Computed values

Calculations on RuPdGeSi in P21 with PET-MAD-S 1.6 (machine-learned potential) yield a volume per atom of 14 Å³ per atom. With DFT-PBEsol, we obtain for orthorhombic Sc2AlN3 in Cmc21 a volume per atom of 12 Å³ per atom. With DFT-PBEsol, we obtain for orthorhombic TaW in Cmme a volume per atom of 17 Å³ per atom. Calculations on wurtzite SiGe with Tersoff (force field) yield a volume per atom of 21 Å³ per atom.